First-principles data

## TaKN<sub>2</sub> (space group I-42d, No. 122)
r²SCAN results
Ta–N nearest-neighbor distance: 1.93 Å
K–N nearest-neighbor distance: 2.89 Å

## Ag<sub>6</sub>MgCa<sub>12</sub> (space group Im-3, No. 204)
r²SCAN results
density of states at the Fermi level: 0.87 per eV per atom